Calculated properties

r2SCAN+rVV10 gives CoCp(CO)2 adsorbed on GaN(0001), with OH on three in four of the top Ga atoms and H2O on the rest (adsorbed as the whole molecule, 0.95 per square nanometre) (remark: the slab has an unscreened polarization field; the surface is metastable, as it has a lower form) a shortest O-H···O hydrogen bond length, from surface H to acceptor O of 2.25 Å, a largest change in Co–C bond distance upon adsorption of -0.041 Å and a largest change in C-C bond length on adsorption of -0.026 Å.
r2SCAN+rVV10 gives OH adsorbed on AlN(10-10), with one NH2 on each top Al and one H on each top N (coverage 1.08 per nm², intact) a smallest H-acceptor separation among surface-donated N-H···O hydrogen bonds of 1.66 Å and a largest change in O–H bond distance upon adsorption of -0.013 Å.
r2SCAN+rVV10 predicts that Sn(NMe2)4 adsorbed on θ-TaN(0001), with a full layer of NH in the places of the next N (adsorbed as the whole molecule, 1.12 per square nanometre) (remark: an idealized termination) has a shortest N-H···N hydrogen bond length, from surface H to acceptor N of 2.36 Å and a largest change in Sn–N bond distance upon adsorption of 0.021 Å.